{"formula": "stibnite Sb2S3", "sg": "Pnma, No. 62", "case": "W interstitial defect", "xc": "hybrid DFT (HSE06)", "remark": "this charge state isn't settled", "shortest W–S bond length, q = +6 [angstrom]": 2.16, "shortest W–S bond length, q = +5 [angstrom]": 2.17, "shortest W–S bond length, q = +3 [angstrom]": 2.43, "shortest W–S bond length, q = 0 [angstrom]": 2.13, "shortest W–S bond length, q = -2 [angstrom]": 2.31, "shortest W–S bond length, q = -4 [angstrom]": 2.31}